Computed values

r2SCAN molecular dynamics predicts that one impact of a neutral 25 eV Ne atom on amorphous SiO<sub>2</sub> surface with a free OH density of 1.4 nm⁻² (incident at 90° to the surface plane, undeflected path 0.34 Å from O and 1.46 Å from Si, respectively 0.6 and 1.2 Å beneath the highest host atom, depth positive below that atom, target temperature 0 K) (remark: the total energy wasn't well conserved; one trajectory, not a mean; a learned potential made the glass) has a gain in potential energy (at 0.8 fs) of 0.01 eV, a gain in potential energy (at 5.1 fs) of 0.31 eV, a gain in potential energy (at 9.4 fs) of 4.16 eV, a gain in potential energy (at 13.6 fs) of 11.56 eV, a gain in potential energy (at 16.9 fs) of 6.44 eV and a gain in potential energy (at 29.6 fs) of 11.27 eV.